| crystal | case | method | remark | O K-edge absorption cross section at the 1st of 2 peaks [Mb] | maximum cross-section σ$_{max}$ of O K-edge absorption peak 2 of 2 [Mb] |
|---|---|---|---|---|---|
| am-InGaZnO$_4$ | O atom (neighbours Ga at 1.88 Å (which has 4 O), Zn at 1.97 Å (4 O), In at 2.06 Å (4 O); 2.78 Å from the defect) at an O vacancy (charge +2; the missing O was bonded to 3 In and 1 Ga; nearest metals Ga at 2.1 Å, In at 2.3 Å, In at 2.4 Å, In at 2.5 Å and Zn at 3.1 Å), broadening of 1 eV, energy axis shifted so the ZnO peak matches experiment | LAK with a full core hole on r2SCAN geometries | not checked against measurements; a learned potential made the glass; includes a lasting rearrangement of the glass | 1.14 | 0.77 |